## C14 Laves phase Ru2Zr
r2SCAN results
magnetization M: 0.00 μB per atom

## metaboric acid (HBO2) (space group P212121, No. 19)
r2SCAN+rVV10 results
magnetization M: 0.00 μB per atom

## As2Te2S (space group R-3m, No. 166)
vdW-DF-cx results
magnetization M: 0.00 μB per atom

## Tc-Ir-Pt-Be compound TcIr3PtBe3 (space group P4mm, No. 99)
r2SCAN results
magnetization M: 0.00 μB per atom

## ErMg2 (space group P63/mmc)
r2SCAN results
remark: 4f moments left out
magnetization M: 0.00 μB per atom

## lutetium palladium telluride (Lu7Pd2Te2) (space group Imm2, No. 44)
r2SCAN results
magnetization M: 0.00 μB per atom

## HgZnCl4 (space group P-42c)
HSE06+D3 results
magnetization M: 0.00 μB per atom

## Zr-Ti-Mo compound ZrTi2Mo2 (space group I4/mmm, No. 139)
LDA results
magnetization M: 0.00 μB per atom